DFT results

crystal; space group; case; method; remark; result
h-boron nitride; P63/mmc; B monovacancy, at the measured lattice, charge -2, spin 1/2, about Cs symmetry, nucleus: B with 3 N at 1.40 to 1.49 Å, 1.4 Å from the atom with the most spin, mean of 2 alike; r²SCAN on HSE06 geometries; in a test radical the isotropic part was over 25% off the all-electron value; "¹¹B isotropic HFCC 6.72 MHz; ¹¹B anisotropic hyperfine constant b (A∥ = a + 2b) 5.07 MHz"
4H-silicon carbide; -; B replacing Si neighboring B replacing Si, 4H polytype, charge -1, spin 1/2, on the hexagonal site of Si and the hexagonal site of Si, about C1 symmetry, nucleus: B with 4 C at 1.67 to 1.79 Å, part of the defect, 1.67 Å from the atom with the most spin; DD-PBE0 on HSE06 geometries; -; "¹¹B isotropic HFCC -18.1 MHz; ¹¹B anisotropic hyperfine constant b (A∥ = a + 2b) 1.54 MHz; ¹¹B quadrupolar coupling constant CQ -0.56 MHz; net spin within the atom's Voronoi cell -0.002 electrons"
low quartz (silica); -; B replacing Si neighboring F replacing O, charge -1, spin 1/2, about C1 symmetry, nucleus: B with 3 O at 1.43 to 1.44 Å and 1 F at 1.48 Å, part of the defect, 3.45 Å from the atom with the most spin; r²SCAN on HSE06 geometries; "this charge is never the stable one; in a test radical the isotropic part was over 25% off the all-electron value"; "¹¹B isotropic HFCC 5.53 MHz; ¹¹B anisotropic hyperfine constant b (A∥ = a + 2b) 1.50 MHz"
beta-Si3N4; P63/m; B on Si's site next to C on N's site, charge -1, spin 1/2, on the N site with 3 Si at a mean 1.73 Å, about Cs symmetry, nucleus: B with 3 N at 1.62 Å and 1 C at 1.64 Å, part of the defect, 1.64 Å from the atom with the most spin; r²SCAN on HSE06 geometries; in a test radical the isotropic part was over 25% off the all-electron value; "¹¹B isotropic HFCC -27.9 MHz; ¹¹B anisotropic hyperfine constant b (A∥ = a + 2b) 1.35 MHz"
silicon; -; substitutional B neighboring substitutional Zn, charge 0, spin 1/2, about Cs symmetry, nucleus: B with 3 Si at 2.04 Å, part of the defect, 4.29 Å from the atom with the most spin; DFT-HSE06; "the ground state is unsure; probably depends on the cell's size; in a test radical the isotropic part was over 25% off the all-electron value"; "¹¹B isotropic HFCC -0.09 MHz; ¹¹B anisotropic hyperfine constant b (A∥ = a + 2b) -0.78 MHz"